## dissociative ionization of gaseous MoCl₅(OH) into MoCl₄(OH) + Cl⁺ + 2 e⁻ by electron impact
CCSD(T)//ωB97X-D3(BJ) results
remark: not checked against measurements; some of this molecule's thresholds have a large triples correction
0 K thermochemical threshold energy: 14.22 eV

## gas-phase dissociative electron attachment e⁻ + Y(iPr-fmd)3 → Y(iPr-fmd)2⁻ + iPr-fmd, iPr-fmd: N,N'-diisopropylformamidinato
PBE0-D3(BJ)//ωB97X-D3(BJ) results
remark: not checked against measurements; a ground state's spin is unsure
0 K thermochemical threshold energy: 5.33 eV

## gas-phase dissociative ionization e⁻ + In(NMe2)3 → In(NMe2)2 + NMe2⁺ (rearranged) + 2 e⁻
B2GP-PLYP-D3(BJ)//ωB97X-D3(BJ) results
remark: not checked against measurements
0 K thermochemical threshold energy: 8.07 eV

## reaction Ni(CO)₃(OH₂)(g) + e⁻ → Ni(CO)₃⁻(g) + H₂O⁺(g) + e⁻
CCSD(T)//ωB97X-D3(BJ) results
remark: not checked against measurements; some of this molecule's thresholds have a large triples correction
0 K thermochemical threshold energy: 11.81 eV